*HI → *H + *I on Ir(111), I precoverage 5.8 atoms/nm² (1.03 nm² of surface per periodic cell) was studied in harmonic transition-state theory on rev-vdW-DF2 (remark: this method missed its lab check on clean surfaces' barriers), where its log₁₀ of the forward rate constant kf (s⁻¹) at 200 °C equals 11.5, its log₁₀ of the forward rate constant kf (s⁻¹) at 300 °C equals 11.8, its log₁₀ of the forward rate constant kf (s⁻¹) at 400 °C equals 12.0 and its log10 of the reverse rate constant in s⁻¹ at 300 °C, per site at unit coverages equals 4.9.